TaVP2O10 (P4mm), at 6 GPa
functional: DFT (PBEsol)
50th-percentile optical transition energy: 5.903 eV

Bi2PbO5 (Cmc2_1), on the lattice of Bi2GeO5
functional: r2SCAN meta-GGA
50th-percentile optical transition energy: 6.240 eV

NaCdF3 (Pm-3m)
functional: PBEsol+D3(BJ)
50th-percentile optical transition energy: 10.75 eV
polycrystalline Poisson's ratio ν (Hill average): 0.375
longitudinal sound speed in the polycrystalline material: 4.830 km s⁻¹
vt (polycrystal): 2.163 km s⁻¹
θD from the mean sound velocity: 287.2 K

cubic perovskite potassium niobate
functional: WC
50th-percentile optical transition energy: 5.004 eV

Nb2Os3Sn2 (R3m), -3% uniaxial strain along [0001]
functional: SCAN+rVV10
50th-percentile optical transition energy: 2.963 eV
E_strained − E_unstrained: 15.75 meV atom⁻¹
tension-positive uniaxial stress: -9.786 GPa

BiSeCl (P21/m)
functional: MVS
50th-percentile optical transition energy: 5.267 eV

SrVSbO6 (P-1), P-1 order with 67% unlike pairs
functional: r2SCAN0
50th-percentile optical transition energy: 9.212 eV

Cu2CdSiSe2Te2 (C2), on the lattice of Cu2CdSiS2Te2
functional: r2SCAN meta-GGA
50th-percentile optical transition energy: 4.340 eV